First-principles data

When the (001) surface of LuNbO4 (P21) (5.3 Å film) is calculated with LAK, the electron affinity (EA) is 1.42 eV.
When the (110) surface plane of tetragonal titanium disulphide (I-42d) (9.5 Å thick film) is calculated with DFT-PBE, the electron affinity (EA) is 5.23 eV.